DFT results

r2SCAN+U predicts that Cr2SiO4 (Fddd) has a volume magnetization μ0M of 0.00 T.